Calculated properties

r²SCAN gives a (11-20)-oriented Co<sub>2</sub>NiCu surface (P3m1) (6.2 Å thick film) a density of states within about 0.2 eV of the Fermi energy of 0.767 states/eV per atom, an electron spin polarization in an energy window around E<sub>F</sub> of -60.70 % and a largest single-site spin moment (m<sub>max</sub>) of 2.134 μB. HISS predicts that a (010)-oriented Y<sub>6</sub>Au<sub>5</sub>Sn surface (Cmmm) (22.8 Å thick film) has a density of states within about 0.2 eV of the Fermi energy of 0.459 states/eV per atom.